Computed values

Within HSE06, a-Ga-Sn-O (Ga:Sn = 1:1) containing an H_i defect (remark: a learned potential made the glass; not checked against measurements; some of its traps are shallow in r2SCAN, and may ionise in a larger cell) is found to have a std. dev. across sites of the relative energy of OH with two neighboring trapped electrons vs. the hydride (charge -1) of 0.45 eV.
Within r2SCAN, a-In-Si-O (In:Si = 5:1) containing an H_i defect (remark: a learned potential made the glass; not checked against measurements; some of its traps are shallow in r2SCAN, and may ionise in a larger cell) is found to have a std. dev. across sites of the relative energy of OH with two neighboring trapped electrons vs. the hydride (charge -1) of 0.40 eV.